{"formula": "gas-phase ion-pair formation e⁻ + SnMe2F2 → SnMeF2⁻ + CH3⁺ + e⁻", "xc": "ωB97M-V//ωB97X-D3(BJ)", "remark": "not checked against measurements", "minimum energy thermochemically required for the reaction at 0 K [eV]": 9.82}
{"formula": "gas-phase dissociative electron attachment e⁻ + GeMe2(vinyl) → GeMe(vinyl)⁻ + CH3", "xc": "r2SCAN-D4//ωB97X-D3(BJ)", "remark": "not checked against measurements", "minimum energy thermochemically required for the reaction at 0 K [eV]": 1.04}
{"formula": "electron-impact ion-pair formation from gas-phase WCl3Br giving WCl2Br⁺ and Cl⁻", "xc": "r2SCAN-D4//ωB97X-D3(BJ)", "remark": "not checked against measurements; a ground state's spin is unsure", "minimum energy thermochemically required for the reaction at 0 K [eV]": 8.44}
{"formula": "gas-phase dissociative ionization e⁻ + P(NMe2)2 → P(NMe2)⁺ + NMe2 + 2 e⁻", "xc": "r2SCAN-D4//ωB97X-D3(BJ)", "remark": "not checked against measurements", "minimum energy thermochemically required for the reaction at 0 K [eV]": 9.45}
{"formula": "dissociative ionization of gaseous SnCl2(C2H4) into SnCl(C2H4) + Cl⁺ + 2 e⁻ by electron impact", "xc": "PBE0-D3(BJ)//ωB97X-D3(BJ)", "remark": "not checked against measurements", "minimum energy thermochemically required for the reaction at 0 K [eV]": 16.63}
{"formula": "gas-phase ion-pair formation e⁻ + Hdmpd → CH3CCHC(CH2)CH3⁺ (rearranged) + CH3⁻ + e⁻", "case": "parent molecule: 2,4-dimethyl-1,3-pentadiene", "xc": "PBE0-D3(BJ)//ωB97X-D3(BJ)", "remark": "not checked against measurements", "minimum energy thermochemically required for the reaction at 0 K [eV]": 9.87}
{"formula": "the gas-phase dissociative electron attachment e⁻ + HfF2Cl2 → HfFCl2 + F⁻", "xc": "r2SCAN-D4//ωB97X-D3(BJ)", "remark": "not checked against measurements", "minimum energy thermochemically required for the reaction at 0 K [eV]": 3.59}
{"formula": "the gas-phase dissociative electron attachment e⁻ + TaBr → Ta⁻ + Br", "xc": "B2GP-PLYP-D3(BJ)//ωB97X-D3(BJ)", "remark": "not checked against measurements; includes a large, rough spin-orbit shift; a ground state's spin is unsure; spin-contaminated; an atom's spin-orbit lowering may be too small", "minimum energy thermochemically required for the reaction at 0 K [eV]": 3.80}
{"formula": "electron-impact ion-pair formation from gas-phase SiF3(NiPr2) giving SiF2(NiPr2)⁺ and F⁻", "xc": "ωB97M-V//ωB97X-D3(BJ)", "remark": "not checked against measurements", "minimum energy thermochemically required for the reaction at 0 K [eV]": 10.29}
{"formula": "the gas-phase ion-pair formation e⁻ + ZrMe4 → ZrMe3⁺ + CH3⁻ + e⁻", "xc": "B2GP-PLYP-D3(BJ)//ωB97X-D3(BJ)", "remark": "not checked against measurements", "minimum energy thermochemically required for the reaction at 0 K [eV]": 9.51}
{"formula": "gas-phase dissociative electron attachment e⁻ + In(NHMe)3 → In(NHMe)2⁻ + NHMe", "xc": "r2SCAN-D4//ωB97X-D3(BJ)", "remark": "not checked against measurements", "minimum energy thermochemically required for the reaction at 0 K [eV]": 0.51}
{"formula": "dissociative ionization of gaseous C2HCl3 into CHClCCl + Cl⁺ + 2 e⁻ by electron impact", "case": "parent molecule: trichloroethylene", "xc": "ωB97M-V//ωB97X-D3(BJ)", "minimum energy thermochemically required for the reaction at 0 K [eV]": 16.85}
{"formula": "gas-phase dissociative ionization e⁻ + iPrNH2 → CH3CHNH2 + CH3⁺ + 2 e⁻", "case": "parent molecule: isopropylamine", "xc": "r2SCAN-D4//ωB97X-D3(BJ)", "minimum energy thermochemically required for the reaction at 0 K [eV]": 13.25}
{"formula": "gas-phase dissociative ionization e⁻ + MoO2MeCl → MoO2Me⁺ + Cl + 2 e⁻", "xc": "CCSD(T)//ωB97X-D3(BJ)", "remark": "not checked against measurements; some of this molecule's thresholds have a large triples correction", "minimum energy thermochemically required for the reaction at 0 K [eV]": 13.02}
{"formula": "e + SbHBr → Br + SbH+ + 2e (dissociative ionization, gas phase)", "xc": "CCSD(T)//ωB97X-D3(BJ)", "remark": "not checked against measurements", "minimum energy thermochemically required for the reaction at 0 K [eV]": 11.15}
{"formula": "the gas-phase dissociative electron attachment e⁻ + Rh(allyl)(CO) → Rh(allyl)⁻ + CO", "xc": "ωB97M-V//ωB97X-D3(BJ)", "remark": "not checked against measurements", "minimum energy thermochemically required for the reaction at 0 K [eV]": 1.71}
{"formula": "formation of the SnOI⁺/I⁻ ion pair (cation rearranged) in electron collisions with free SnOI2 molecules", "xc": "r2SCAN-D4//ωB97X-D3(BJ)", "remark": "not checked against measurements", "minimum energy thermochemically required for the reaction at 0 K [eV]": 6.62}
{"formula": "gas-phase dissociative ionization e⁻ + Mo(CO)(CNMe) → Mo(CO) + CNMe⁺ + 2 e⁻", "case": "CNMe: methyl isocyanide", "xc": "r2SCAN-D4//ωB97X-D3(BJ)", "remark": "not checked against measurements; a ground state's spin is unsure", "minimum energy thermochemically required for the reaction at 0 K [eV]": 13.04}
{"formula": "dissociative electron capture by TiCl2(NH2) in the gas phase giving TiCl2 + NH2⁻", "xc": "CCSD(T)//ωB97X-D3(BJ)", "remark": "not checked against measurements", "minimum energy thermochemically required for the reaction at 0 K [eV]": 3.28}
{"formula": "electron-attachment-induced cleavage of vapor-phase PtI3 into neutral PtI2 and the atomic iodine anion", "xc": "r2SCAN-D4//ωB97X-D3(BJ)", "remark": "not checked against measurements", "minimum energy thermochemically required for the reaction at 0 K [eV]": -1.58}
{"formula": "the gas-phase dissociative electron attachment e⁻ + IrCl(PF3)2 → IrCl(PF3)⁻ + PF3", "xc": "r2SCAN-D4//ωB97X-D3(BJ)", "remark": "not checked against measurements; includes a large, rough spin-orbit shift", "minimum energy thermochemically required for the reaction at 0 K [eV]": -0.48}
{"formula": "dissociative ionization of gaseous RuO2F2 into RuOF2 + O⁺ + 2 e⁻ by electron impact", "xc": "CCSD(T)//ωB97X-D3(BJ)", "remark": "not checked against measurements; some of this molecule's thresholds have a large triples correction", "minimum energy thermochemically required for the reaction at 0 K [eV]": 17.19}
{"formula": "gas-phase dissociative ionization e⁻ + SnMe(OMe) → SnMe + OCH3⁺ (rearranged) + 2 e⁻", "xc": "CCSD(T)//ωB97X-D3(BJ)", "remark": "not checked against measurements", "minimum energy thermochemically required for the reaction at 0 K [eV]": 10.59}
{"formula": "gas-phase dissociative electron attachment e⁻ + HfH(NMe2)2 → HfH(NMe2)⁻ + NMe2", "xc": "B2GP-PLYP-D3(BJ)//ωB97X-D3(BJ)", "remark": "not checked against measurements; spin-contaminated", "minimum energy thermochemically required for the reaction at 0 K [eV]": 4.01}
{"formula": "gas-phase ion-pair formation e⁻ + SnF4(SMe2) → SnF3(SMe2)⁺ + F⁻ + e⁻", "xc": "B2GP-PLYP-D3(BJ)//ωB97X-D3(BJ)", "remark": "not checked against measurements", "minimum energy thermochemically required for the reaction at 0 K [eV]": 8.68}
{"formula": "the gas-phase dissociative electron attachment e⁻ + TaCl2Br3 → TaClBr3⁻ + Cl", "xc": "ωB97M-V//ωB97X-D3(BJ)", "remark": "not checked against measurements", "minimum energy thermochemically required for the reaction at 0 K [eV]": 1.27}
{"formula": "the gas-phase ion-pair formation e⁻ + ZnMe(OCH2CF3) → ZnMe⁺ + OCH2CF3⁻ + e⁻", "xc": "B2GP-PLYP-D3(BJ)//ωB97X-D3(BJ)", "remark": "not checked against measurements", "minimum energy thermochemically required for the reaction at 0 K [eV]": 8.78}
{"formula": "reaction BF3(NH3)(g) + e⁻ → BF3⁺(g) + NH3(g) + 2e⁻", "xc": "ωB97M-V//ωB97X-D3(BJ)", "remark": "not checked against measurements; unsure, as CCSD(T) disagrees", "minimum energy thermochemically required for the reaction at 0 K [eV]": 16.05}
{"formula": "the gas-phase dissociative electron attachment e⁻ + CoF3 → CoF2⁻ + F", "xc": "r2SCAN-D4//ωB97X-D3(BJ)", "remark": "not checked against measurements", "minimum energy thermochemically required for the reaction at 0 K [eV]": 1.57}
{"formula": "the gas-phase dissociative ionization e⁻ + SOBr → SO + Br⁺ + 2 e⁻", "xc": "PBE0-D3(BJ)//ωB97X-D3(BJ)", "remark": "not checked against measurements", "minimum energy thermochemically required for the reaction at 0 K [eV]": 13.66}
{"formula": "O2CH⁻ formation via the gas-phase ion-pair process Rh(O2CH) + e → O2CH⁻ + Rh⁺ + e", "xc": "r2SCAN-D4//ωB97X-D3(BJ)", "remark": "not checked against measurements; an atom's spin-orbit lowering may be too small", "minimum energy thermochemically required for the reaction at 0 K [eV]": 7.99}
{"formula": "electron-impact ion-pair formation from gas-phase SiF2Br2 giving SiF2Br⁺ and Br⁻", "xc": "r2SCAN-D4//ωB97X-D3(BJ)", "remark": "not checked against measurements", "minimum energy thermochemically required for the reaction at 0 K [eV]": 9.21}